Simulation summary

Q: What does r2SCAN, initial state alone give for tetragonal LaAuSb2 (space group P4/nmm) (element: Sb)?
A: The site-averaged Sb 3d5/2 BE (initial-state approximation) is 527.31 eV and the span of 3d5/2 core-level energies over all antimony sites without final-state effects is 0.03 eV.